{"formula": "NbRh2Zn", "sg": "I4/mmm", "case": "(100) surface, 6.1 Å film", "xc": "r2SCAN meta-GGA", "electron work function [eV]": 4.5}
{"formula": "NiTe", "sg": "R3m", "case": "sheet, 3 layers", "xc": "r²SCAN+rVV10+SOC", "electron work function [eV]": 4.8}
{"formula": "trigonal Ti₂AgCu₃", "sg": "P3m1", "case": "(11-20) slab, 4.0 Å slab", "xc": "DFT (PBEsol)", "electron work function [eV]": 4.0}
{"formula": "monoclinic ZrTa₈Nb₂", "sg": "C2/m", "case": "(001) slab, 21.4 Å slab", "xc": "DFT (PBEsol)", "electron work function [eV]": 3.9}
{"formula": "hexagonal ScCuIn", "sg": "P-62m", "case": "(10-10) slab, 12.7 Å slab", "xc": "HSE06 hybrid DFT", "electron work function [eV]": 3.8}
{"formula": "tetragonal NdRu₂Ge₂", "sg": "I4/mmm", "case": "(100) slab, 6.3 Å slab", "xc": "r2SCAN meta-GGA", "electron work function [eV]": 4.2}
{"formula": "hexagonal TiIrGe", "sg": "P-6m2", "case": "(11-20) slab, 4.2 Å slab", "xc": "r²SCAN+SOC", "electron work function [eV]": 4.6}
{"formula": "Au₂Cu₃Al₂", "case": "(001) thin film, thickness ≈ 13 Å, indices referred to the ordered cell, In substituted for the outermost Al", "xc": "DFT (PBEsol)", "electron work function [eV]": 4.2}
{"formula": "rhombohedral BaAuO₂", "sg": "R-3m", "case": "(11-20) slab, 6.3 Å slab", "xc": "DFT (PBEsol)", "electron work function [eV]": 4.4}
{"formula": "anticotunnite Mg₂Si", "case": "(001) slab, 16.0 Å slab", "xc": "HSE06 hybrid DFT", "remark": "doubtful", "electron work function [eV]": 3.7}
{"formula": "tetragonal AgSn₄", "sg": "P4/nbm", "case": "(101) slab, 8.8 Å slab", "xc": "HSE06 hybrid DFT", "electron work function [eV]": 4.1}
{"formula": "tetragonal RuNi₈", "sg": "I4/mmm", "case": "(100) slab, 11.2 Å slab", "xc": "DFT (PBEsol)", "electron work function [eV]": 4.8}
{"formula": "MgYRh", "sg": "Pnma", "case": "(001) surface, 12.7 Å film", "xc": "TM", "electron work function [eV]": 3.2}
{"formula": "Co4Ni", "sg": "Immm", "case": "(001) surface, 12.2 Å film", "xc": "r2SCAN meta-GGA", "electron work function [eV]": 4.3}
{"formula": "SrMgAg", "case": "(100) thin film, thickness ≈ 8 Å, indices referred to the ordered cell, Pt substituted for the outermost Ag", "xc": "HSE06 hybrid DFT", "electron work function [eV]": 3.3}
{"formula": "tetragonal TiNbMoAl", "sg": "P4mm", "case": "(110) slab, 9.2 Å slab", "xc": "v2-sregTM", "electron work function [eV]": 4.7}
{"formula": "BaMg", "sg": "P4/mmm", "case": "(101) surface, 12.1 Å film", "xc": "HSE12s", "electron work function [eV]": 2.5}
{"formula": "MgRuGa", "case": "(110) thin film, ~14 Å thick, outermost Ga replaced by In", "xc": "r2SCAN meta-GGA", "electron work function [eV]": 4.3}
{"formula": "trigonal HfNb₂C₃", "sg": "P-3m1", "case": "(10-10) slab, 5.5 Å slab", "xc": "HSE06 hybrid DFT", "electron work function [eV]": 4.3}
{"formula": "tetragonal TaRu₅Si₄", "sg": "P4/mmm", "case": "(101) slab, 11.4 Å slab", "xc": "DFT (PBEsol)", "electron work function [eV]": 4.7}
{"formula": "Ta₂NbP", "case": "(010) thin film, thickness ≈ 14 Å, indices referred to the ordered cell, Zr substituted for the outermost Nb", "xc": "r2SCAN meta-GGA", "electron work function [eV]": 3.8}
{"formula": "Pt3In2Sb", "sg": "Cmcm", "case": "(010) surface, 3.5 Å film", "xc": "r2SCAN meta-GGA", "electron work function [eV]": 4.3}
{"formula": "cubic Ca₆Sn₂O", "sg": "Fm-3m", "case": "(111) slab, 11.2 Å slab", "xc": "TASK", "electron work function [eV]": 2.8}
{"formula": "half-Heusler CePtBi", "case": "(110) slab, 9.6 Å slab", "xc": "DFT (PBEsol)", "electron work function [eV]": 3.3}